Simulation summary

- a-InGaZnO (In:Ga:Zn = 1:3:6), O atom (bonded to 1 In and 4 Zn at 1.96 to 2.60 Å), no defects, quench #5: r²SCAN (remark: such values missed their lab check; a learned potential made the glass) ¹⁷O quadrupolar coupling constant C_Q 1.35 MHz, quadrupole asymmetry parameter η 0.67
- amorphous oxide of In and Zn in the atomic ratio 1:5, Zn atom (bonded to 4 O; 3.31 Å from the defect) at an O vacancy holding one H (charge -1; as H on metal; the missing O was bonded to 1 In and 3 Zn; nearest metals Zn at 1.9 Å, Zn at 2.0 Å, Zn at 2.1 Å, In at 2.6 Å and Zn at 3.1 Å): r²SCAN (remark: such values missed their lab check; a learned potential made the glass; metals trap two of the electrons, and in HSE06 such forms are almost never as stable as charge +1) C_Q (e²qQ/h) of ⁶⁷Zn 8.8 MHz, quadrupole asymmetry parameter η 0.73